clean TiN(100) after replacing N with 3 Cl at 2.8 nm⁻², recoil ejection of TiCl2 from the surface, 11.29 eV recoil along the outward surface normal applied to TiCl2 as a unit, bridging ligands included, 3 Ti-N and 5 Cl-Ti surface bonds, Ti 2.69 Å beneath the topmost atom, 0.71 nm² supercell, T = 0 K, single MD trajectory by r2SCAN molecular dynamics => force pulling the TiCl2 back (at 13.69 fs) 5.12 eV/Å, force pulling the TiCl2 back (at 27.9 fs) 4.41 eV/Å, force pulling the TiCl2 back (at 43.75 fs) 3.47 eV/Å, force pulling the TiCl2 back (at 60.03 fs) 2.38 eV/Å, force pulling the TiCl2 back (at 84.21 fs) 1.03 eV/Å, force pulling the TiCl2 back (at 108.21 fs) 0.57 eV/Å